First-principles data

## 180° ferroelectric domain wall lying in the (21$\bar{3}$0) plane of wurtzite LiI, at -3% biaxial strain transverse to the polar axis, IDB* domain wall, kink-to-kink distance 2½ cells, step carried by the kinks already present
HSE06 on r2SCAN+rVV10 geometries results
remark: not checked against measurements; small changes of the gap are unreliable
theoretical bandgap energy (of a single domain, on the supercell's k-mesh): 5.39 eV
theoretical bandgap energy (with the walls, on the supercell's k-mesh): 5.39 eV
ΔE$_{v}$ (relative to single domain): 0.01 eV
E$_{c}$ − E$_{c}$(single domain): 0.01 eV

## SrTiO$_{3}$ (perovskite, 4 f.u. cell, 1 Ba in place of Sr), (110) film at -2% biaxial strain, space group Pmm2
DD-PBE0 on r2SCAN+rVV10 geometries results
remark: not checked against measurements; for one orientation of the dopants; its symmetry isn't settled
theoretical bandgap energy: 3.36 eV

## cation-anion co-doped ZrO$_{2}$ (Al on 6.25% of metal sites, F on 3.12% of anion sites) in the antipolar orthorhombic Pbca phase, fully relaxed, single Zr$_{30}$Al$_{2}$O$_{62}$F$_{2}$ SQS
LDA results
remark: not checked against measurements
theoretical bandgap energy (counting any defect levels): 3.65 eV

## In-substituted m-phase HfO$_{2}$ (P21/c) with an In cation fraction of 6.25% and a compensating O-vacancy fraction of 1.56%, fully relaxed, single Hf$_{30}$In$_{2}$O$_{63}$ SQS
HSE06 results
remark: not checked against measurements
theoretical bandgap energy (counting any defect levels): 5.03 eV

## polar orthorhombic (Pca21) ZrO2 with Y on 6.25% of the cation sites and Nb on 6.25% of the cation sites, stress-free, one quasi-random Zr28Y2Nb2O64 cell, uniform polarization reversal with the polar and spacer layers swapping roles
HSE06 on r2SCAN+rVV10 geometries results
theoretical bandgap energy (at the transition state): 4.75 eV

## cation-anion co-doped HfO$_{2}$ (Nb on 12.5% of metal sites, N on 6.25% of anion sites) in the antipolar orthorhombic Pbca phase, fully relaxed, single Hf$_{28}$Nb$_{4}$O$_{60}$N$_{4}$ SQS
LDA results
remark: not checked against measurements
theoretical bandgap energy (counting any defect levels): 2.45 eV

## rutile cell of 8 TiO$_{2}$ formula units with 2 Ti replaced with Al and 1 O atom removed, SG Cm, 1 SQS cell, unstressed
LDA results
remark: not checked against measurements
theoretical bandgap energy: 2.19 eV

## rock salt AlN with Mg on 4.17% of the cation sites and O on 4.17% of the anion sites, stress-free, one quasi-random Al46Mg2N46O2 cell
HSE06 on r2SCAN+rVV10 geometries results
remark: this method missed its lab check
theoretical bandgap energy (counting any defect levels): 5.96 eV

## Pca2₁ HfO$_{2}$ with 6.25% Fe on cation sites, compensated by vacancies on 1.56% of O sites, unstressed, one Hf$_{30}$Fe$_{2}$O$_{63}$ SQS, +P to −P along the lowest unconstrained path located, 32 f.u. switched
HSE06 on r2SCAN+rVV10 geometries results
theoretical bandgap energy (at the transition state): 3.73 eV

## (Ca, Ge) co-doped layered hexagonal AlN with 12.5% Ca and 12.5% Ge on the cation sites, layers held flat, fully relaxed, single Al$_{36}$Ca$_{6}$Ge$_{6}$N$_{48}$ SQS
HSE06 on r2SCAN+rVV10 geometries results
remark: this method missed its lab check
theoretical bandgap energy (counting any defect levels): 2.97 eV

## anatase-type TiO$_{2}$–SiO$_{2}$ superlattice with (001) stacking, stacking: 3/1 cation planes, applied stress: none, space group: C2
r2SCAN+rVV10 results
remark: not checked against measurements
theoretical bandgap energy: 2.45 eV

## orthorhombic Pca2₁ ZrO$_{2}$, (111)-oriented film, -2% biaxial strain
r²SCAN results
remark: not checked against measurements
theoretical bandgap energy: 4.44 eV

## wz-Al$_{0.67}$Sc$_{0.33}$N with a cation-site Ga concentration of 8.33%, (0001) film, -2% biaxial strain, one Al$_{28}$Sc$_{16}$Ga$_{4}$N$_{48}$ SQS
LDA results
remark: the same calculation in HSE06 missed its lab check
theoretical bandgap energy (counting any defect levels): 3.45 eV

## wz-GaN with a cation-site Gd concentration of 50%, fully relaxed, single Ga$_{24}$Gd$_{24}$N$_{48}$ SQS
HSE06 results
remark: this method missed its lab check; 4f levels left out
theoretical bandgap energy (counting any defect levels): 2.77 eV

## a 5-layer stack of MoS2 in AbA CaC AcA CaC AbA stacking, sites lettered from the bottom, anions in capitals
LDA results
remark: not checked against measurements
theoretical bandgap energy: 0.81 eV

## Dy-doped tetragonal (P42/nmc) HfO$_{2}$ with Dy on 12.5% of cation sites and compensating vacancies on 3.12% of O sites, fully relaxed, single Hf$_{28}$Dy$_{4}$O$_{62}$ SQS
HSE06 on r2SCAN+rVV10 geometries results
remark: not checked against measurements; the tetragonal cell is distorted, and is tetragonal only on average; 4f levels left out
theoretical bandgap energy (counting any defect levels): 6.00 eV

## Ruddlesden-Popper Sr4Ti3O10 with 1 Sn for Ti in 2 formula units, stress-free, space group C2/m
r2SCAN+rVV10 results
remark: not checked against measurements
theoretical bandgap energy: 2.35 eV

## anatase TiO2 with 1 La for Ti and 1 Cl for O in 8 formula units, lowest arrangement found, stress-free, space group Cm
DD-PBE0 on r2SCAN+rVV10 geometries results
remark: not checked against measurements; the anatase cell is partly reconstructed; its symmetry isn't settled
theoretical bandgap energy: 4.01 eV

## P42/nmc HfO$_{2}$ containing 12.5 cation% Gd, 6.25 cation% Ce and compensating vacancies on 3.12% of O sites, fully relaxed, single Hf$_{26}$Gd$_{4}$Ce$_{2}$O$_{62}$ SQS
r²SCAN results
remark: not checked against measurements; the tetragonal cell is distorted, and is tetragonal only on average; 4f levels left out
theoretical bandgap energy (counting any defect levels): 2.01 eV

## vdW heterojunction of 1L SnS$_{2}$ on 1L H-MoTe$_{2}$ with antiparallel AbA-BaC stacking order, stacking written from the bottom layer up, anion sites capitalized, lattice mismatch fully accommodated by strain
HSE06 on r2SCAN+rVV10 geometries results
remark: not checked against measurements
theoretical bandgap energy: 0.50 eV

## wurtzite-type AlN with zinc substituted on 8.33% and zirconium on 8.33% of the cation sites, (0001) film, -2% biaxial strain, one Al$_{40}$Zn$_{4}$Zr$_{4}$N$_{48}$ SQS
HSE06 on r2SCAN+rVV10 geometries results
remark: this method missed its lab check
theoretical bandgap energy (counting any defect levels): 3.57 eV

## tetragonal polymorph of ZrO$_{2}$ (P42/nmc) with 6.25% of its cation sites taken by La and 6.25% by Ta, lattice-matched to the polar phase's (001) plane under +2% biaxial strain, own minimum-energy orientation, cation disorder from a single Zr$_{28}$La$_{2}$Ta$_{2}$O$_{64}$ SQS
r2SCAN+rVV10 results
remark: not checked against measurements; the tetragonal cell is distorted, and is tetragonal only on average
theoretical bandgap energy (counting any defect levels): 4.40 eV

## perovskite SrTiO3 with 2 Ta for Ti and 1 Sr vacancy in 4 formula units, lowest arrangement found, stress-free, space group C2
DD-PBE0 on r2SCAN+rVV10 geometries results
remark: not checked against measurements; its symmetry isn't settled
theoretical bandgap energy: 3.61 eV

## (Y, Nb) co-doped monoclinic HfO$_{2}$ (P21/c) with 6.25% Y and 6.25% Nb on the cation sites, fully relaxed, single Hf$_{28}$Y$_{2}$Nb$_{2}$O$_{64}$ SQS
PBEsol results
remark: not checked against measurements
theoretical bandgap energy (counting any defect levels): 3.03 eV

## wurtzite-type AlN with magnesium substituted on 12.5% and silicon on 12.5% of the cation sites, fully relaxed, single Al$_{36}$Mg$_{6}$Si$_{6}$N$_{48}$ SQS
PBEsol results
remark: the same calculation in HSE06 missed its lab check
theoretical bandgap energy (counting any defect levels): 2.93 eV

## B3-type GaN with cation-site occupancies of 8.33% Zn and 4.17% Nb, fully relaxed, single Ga$_{42}$Zn$_{4}$Nb$_{2}$N$_{48}$ SQS
HSE06 on r2SCAN+rVV10 geometries results
remark: this method missed its lab check
theoretical bandgap energy (counting any defect levels): 2.22 eV

## (Zn, Si) co-doped layered hexagonal GaN with 25% Zn and 25% Si on the cation sites, layers held flat, fully relaxed, single Ga$_{24}$Zn$_{12}$Si$_{12}$N$_{48}$ SQS
HSE06 on r2SCAN+rVV10 geometries results
remark: this method missed its lab check
theoretical bandgap energy (counting any defect levels): 2.39 eV

## wz-Al$_{0.75}$Sc$_{0.25}$N with a cation-site Y concentration of 4.17%, unstressed, one Al$_{34}$Sc$_{12}$Y$_{2}$N$_{48}$ SQS, +P to −P along the lowest unconstrained path located, 48 f.u. switched
HSE06 on r2SCAN+rVV10 geometries results
theoretical bandgap energy (at the transition state): 3.98 eV

## polar orthorhombic (Pca21) HfO2 with Y on 12.5% of the cation sites, Ce on 6.25% of the cation sites and compensating vacancies on 3.12% of the O sites, stress-free, one quasi-random Hf26Y4Ce2O62 cell, lowest unconstrained path found for polarization reversal in 32 formula units
HSE06 on r2SCAN+rVV10 geometries results
remark: the polar phase is strongly distorted
theoretical bandgap energy (at the transition state): 3.65 eV

## the 180° domain wall on (31-40) in wurtzite ZnS, an IDB* with a kink every 3½ cells, whose step moves those kinks, at -4% biaxial strain across the polar axis
r2SCAN+rVV10 results
remark: not checked against measurements; small changes of the gap are unreliable
theoretical bandgap energy (of a single domain, on the supercell's k-mesh): 2.67 eV
theoretical bandgap energy (with the walls, on the supercell's k-mesh): 2.75 eV
ΔE$_{v}$ (relative to single domain): 0.01 eV
E$_{c}$ − E$_{c}$(single domain): 0.08 eV

## a 5-layer stack of BN in Ab Bc Ca Ab Bc stacking, sites lettered from the bottom, anions in capitals
HSE06 on r2SCAN+rVV10 geometries results
remark: not checked against measurements
theoretical bandgap energy: 5.29 eV

## polar orthorhombic (Pca21) Hf$_{0.5}$Zr$_{0.5}$O$_{2}$ with Ti on 6.25% of the cation sites, (001) film with ε$_{xx}$ = ε$_{yy}$ = 0% in the film plane, one Hf$_{15}$Zr$_{15}$Ti$_{2}$O$_{64}$ SQS supercell, homogeneous reversal via space group Pbcm, O atoms traversing the cation planes
HSE06 on r2SCAN+rVV10 geometries results
theoretical bandgap energy (at the transition state): 4.72 eV